{"formula": "activated complex in the gas-phase protolytic reaction between ZrF₄ and HBr that yields ZrBrF₃ and HF", "case": "singlet reaction channel", "xc": "ωB97X-D3(BJ)", "breaking zirconium–fluorine bond distance [angstrom]": 2.09, "bond order (Mayer) of the Zr–F bond undergoing cleavage": 0.52, "breaking hydrogen–bromine bond distance [angstrom]": 1.61, "bond order (Mayer) of the H–Br bond undergoing cleavage": 0.59, "forming Zr–Br bond length [angstrom]": 2.81, "Mayer bond order of the forming Zr-Br bond": 0.47}